DFT results

InGaZnO₄ with an amorphous structure, O atom (bonded to 1 In, 1 Ga and 1 Zn at 1.85 to 2.07 Å), quenched, defect-free, sample ID 4 by r²SCAN with semicore states (remark: such values missed their lab check; a learned potential made the glass) -> quadrupole coupling C_Q of ¹⁷O -4.01 MHz
amorphous Ga2O3, O atom (bonded to 3 Ga at 1.85 to 1.94 Å), defect-free, quenched sample 2 by r²SCAN with semicore states (remark: such values missed their lab check; a learned potential made the glass) -> quadrupole coupling C_Q of ¹⁷O 5.47 MHz